Computed values

When electrons in AlIn3Sb4 in I-42m, no. 121 is calculated with r²SCAN + spin-orbit coupling (remark: The undoped crystal's own electrons and holes change the coefficient by 10 μV/K or more up to 10¹⁸ per cm³ at 900 K, and the second set's often at heavier doping and lower temperature too. Those values hang on the gap, and on giving electrons and holes the same relaxation time. r2SCAN usually makes a gap too narrow. HSE06 gives these bands a gap of 0.64 eV), the highest power factor over relaxation time (300 K) is 8.5 ×10¹⁰ W/(m K² s), the highest power factor over relaxation time (600 K) is 30 ×10¹⁰ W/(m K² s) and the highest power factor over relaxation time (900 K) is 57 ×10¹⁰ W/(m K² s).